PtCo3GeSi3 (Pm), under biaxial strain of +2.4% in the (001) plane
functional: DFT (PBE)
volume per atom: 13 A^3/atom

GaB3N4 (Imm2), at p = 3 GPa
functional: GFN1-xTB (tight binding)
volume per atom: 10 A^3/atom

Mg2PbSnS4 (Cmmm)
functional: r2SCAN meta-GGA
heat of formation: -1.0 eV/atom

rock-salt TiN (Fm-3m), under biaxial strain of -1.5% in the (001) plane
functional: GFN1-xTB (tight binding)
E_strained − E_unstrained: 4.476 meV per atom
mean in-plane stress (negative in compression): -6.151 GPa